Simulation summary

TaMnRh2 (P4/mmm) by DFT-r2SCAN → electronic density of states near the Fermi level (within about 0.4 eV) 0.793 states/eV per atom, spin polarization P close to the Fermi level 24.88 %, largest on-site spin moment 3.934 μ_B
VSn2TaTe7Se (Pm, No. 6), pressure: 4 GPa by vdW-DF2 → electronic density of states near the Fermi level (within about 0.4 eV) 0.642 states/eV per atom
In5BP6 (C2/m, No. 12), pressure: 15 GPa by DFT-r2SCAN → electronic density of states near the Fermi level (within about 0.4 eV) 0.297 states/eV per atom
NiAg8In5 (Amm2, No. 38) by DFT-PBEsol → electronic density of states near the Fermi level (within about 0.4 eV) 0.337 states/eV per atom
Cu4Al (P2_13, No. 198), (110)-plane biaxial strain: +2% by DFT (LDA) (remark: doubtful) → electronic density of states near the Fermi level (within about 0.4 eV) 0.296 states/eV per atom
SrPtSbAs (P-1, No. 2) by DFT-PBEsol → electronic density of states near the Fermi level (within about 0.4 eV) 0.349 states/eV per atom, energy difference ΔE with respect to the Amm2 ordered configuration -8.390 meV per atom
Y2Co6Al3B (P-6m2, No. 187) by PBEsol+SOC → electronic density of states near the Fermi level (within about 0.4 eV) 1.010 states/eV per atom, largest on-site spin moment 0.263 μ_B, max. abs. orbital moment on a single atom 0.022 μ_B
NbMoS4 (P-3m1, No. 164) by GFN1-xTB (tight binding) (remark: doubtful: it relaxed to a cell whose proportions differ from the given one's by over 8%) → electronic density of states near the Fermi level (within about 0.4 eV) 0.464 states/eV per atom
TaNbNi2Si2 (Pmn2_1, No. 31), pressure: 12 GPa by DFT-HSE06 → electronic density of states near the Fermi level (within about 0.4 eV) 0.380 states/eV per atom
Co3Au3In2 (Pm) by DFT-PBEsol → electronic density of states near the Fermi level (within about 0.4 eV) 1.008 states/eV per atom, largest on-site spin moment 1.522 μ_B
VCu2 (Cmcm, No. 63) by DFT-r2SCAN → electronic density of states near the Fermi level (within about 0.4 eV) 0.754 states/eV per atom
Pt7Ni5 (Pmm2), -2% biaxial strain in the (010) plane by DFT-r2SCAN → electronic density of states near the Fermi level (within about 0.4 eV) 0.840 states/eV per atom, spin polarization P close to the Fermi level -39.59 %, largest on-site spin moment 1.075 μ_B
NbZrW2C4 (P2/m, No. 10) by DFT-HSE06 → electronic density of states near the Fermi level (within about 0.4 eV) 0.282 states/eV per atom
V2Ta4C3N3 (P3m1, No. 156) by r²SCAN+rVV10 → electronic density of states near the Fermi level (within about 0.4 eV) 0.560 states/eV per atom
MnAg6Pt2 (Immm, No. 71), in the ferromagnetic phase by DFT-PBEsol → electronic density of states near the Fermi level (within about 0.4 eV) 0.308 states/eV per atom, spin polarization P close to the Fermi level -4.84 %, largest on-site spin moment 3.984 μ_B
Ca5Ga2P4 (Cmce, No. 64), pressure: 6 GPa by DFT-PBEsol → electronic density of states near the Fermi level (within about 0.4 eV) 0.229 states/eV per atom
Zr8Pt4Zn3Hg (Immm, No. 71), +3% biaxial (001) strain at constant perpendicular cell length by DFT-r2SCAN → electronic density of states near the Fermi level (within about 0.4 eV) 0.866 states/eV per atom, elastic strain energy 28.86 meV per atom, ⟨σ∥⟩ (tension positive) 7.913 GPa
HoSe (I4/mmm, No. 139), under uniaxial strain of +3% in the [100] direction, other dimensions fixed by DFT (LDA) → electronic density of states near the Fermi level (within about 0.4 eV) 4.851 states/eV per atom, largest on-site spin moment 3.392 μ_B
AlTeS (P2_1/c, No. 14) by DFT-PBEsol (remark: doubtful) → electronic density of states near the Fermi level (within about 0.4 eV) 0.189 states/eV per atom
Ru12Al2Ga (I4/m, No. 87) by DFT-PBEsol → electronic density of states near the Fermi level (within about 0.4 eV) 1.156 states/eV per atom
La3Y3P2As4 (C2, No. 5), under uniaxial strain of +1.5% in the [010] direction by v2-sregTM → electronic density of states near the Fermi level (within about 0.4 eV) 0.117 states/eV per atom
PdCrSe4 (P2/m, No. 10), (001)-layered antiferromagnetic order by mBEEF → electronic density of states near the Fermi level (within about 0.4 eV) 0.388 states/eV per atom, largest on-site spin moment 3.015 μ_B
VO2 (Pbcn, No. 60) by TASK → electronic density of states near the Fermi level (within about 0.4 eV) 0.383 states/eV per atom, spin polarization P close to the Fermi level 100 %, largest on-site spin moment 1.280 μ_B
TiCo6Al6 (Immm, No. 71) by DFT-PBEsol → electronic density of states near the Fermi level (within about 0.4 eV) 1.118 states/eV per atom, spin polarization P close to the Fermi level -29.45 %, largest on-site spin moment 0.544 μ_B